Calculated properties

When Sc(CH3NC(CH3)NCH2)Cp2 adsorbed on Al/Sc-terminated Al3Sc(111) is calculated with rev-vdW-DF2 (remark: some starts fell apart, so it may be short-lived), the minimum adsorbate–surface C–Al distance is 2.15 Å, the minimum adsorbate–surface C–Sc distance is 2.61 Å, the minimum adsorbate–surface N–Sc distance is 2.11 Å, the longest intra-adsorbate Sc-C bond length is 2.66 Å, the Sc–H bond distance in the adsorbate is 2.25 Å and the longest intra-adsorbate C-N bond length is 1.46 Å.
We ran rev-vdW-DF2 on CH2C(C)CH2 adsorbed on the Al-terminated Al3Ta(110) surface and found that its minimum adsorbate–surface C–Al distance is 1.97 Å, its minimum adsorbate–surface C–Ta distance is 2.40 Å, its largest C-C bond length inside the adsorbate is 1.48 Å and its C–H bond distance in the adsorbate is 1.10 Å.
When CCCC(C)O adsorbed on Al-terminated θ-CuAl2(001) is calculated with rev-vdW-DF2 (remark: the surface itself rearranges), the minimum adsorbate–surface C–Al distance is 1.95 Å, the minimum adsorbate–surface O–Al distance is 1.82 Å, the largest C-C bond length inside the adsorbate is 1.43 Å and the C–O bond distance in the adsorbate is 1.36 Å.
We ran rev-vdW-DF2 on cyclo[C(CHC)CCCHCH]* on Al-terminated RuAl(100) and found that its minimum adsorbate–surface C–Al distance is 1.94 Å, its minimum adsorbate–surface C–Ru distance is 2.34 Å and its largest C-C bond length inside the adsorbate is 1.47 Å.
We ran rev-vdW-DF2 on CH3CH2CH adsorbed on Al-terminated γ-TiAl(110) and found that its minimum adsorbate–surface C–Al distance is 2.19 Å, its minimum adsorbate–surface C–Ti distance is 2.26 Å, its minimum adsorbate–surface H–Ti distance is 1.95 Å, its longest intra-adsorbate C-H bond length is 1.16 Å and its largest C-C bond length inside the adsorbate is 1.56 Å.